DFT-HSE06 run on SiO2 on Si(110), Si dangling bond (backed by three Si, a centre of the Pb family) near the interface, 0.8 Å into the Si from interface 2 (remark: one site in one model; one charge is only metastable; this method failed its lab check) finished: transition level above valence band of Si (0/-1) = 1.14 eV, transition level below conduction band of Si (0/-1) = -0.01 eV, transition level above valence band of amorphous SiO2 (0/-1) = 4.74 eV, transition level below conduction band of amorphous SiO2 (0/-1) = 2.74 eV